Computed values

## ordered Hf₀.₅Zr₀.₅O₂ (space group Pc, No. 7), Ta replacing Hf neighboring the O vacancy (Ta_Hf–V_O), polar orthorhombic phase, Hf and Zr in alternate (001) planes, charge -1, on the O site with 2 Hf at 2.12 to 2.24 Å and 2 Zr at 2.15 to 2.26 Å
DFT-r2SCAN results
remark: such values missed their lab check, which had only other elements
initial-state Zr 3d BE shift vs. pristine bulk (one atom, 2.4 Å from defect center): -0.97 eV
initial-state Hf 4f BE shift vs. pristine bulk (one atom, 2.5 Å from defect center): -0.34 eV
initial-state Zr 3d BE shift vs. pristine bulk (one atom, 2.6 Å from defect center): -0.73 eV